r²SCAN gives β-trisilicon tetranitride (P6<sub>3</sub>/m) an effective hole mass m<sub>h</sub>* along the direction of largest mass of 1.85 m_0, a separation ΔE between the top valence band and the next lower band at the hole band edge of 1.17 eV, a minimum CB to CB+1 separation ΔE<sub>min</sub> around the CBM of 0.20 eV and a minimum splitting between the top two valence bands near the VBM of 0.52 eV.